Simulation summary

* IrO2 [P4_2/mnm], I bound to the O vacancy, I coordinated by 4 Ir and 6 O: r²SCAN d_min(I-Ir) 2.31 Å, d_min(I-O) 2.66 Å, distance from I to the nearest ideal O lattice site (vacant) 0.66 Å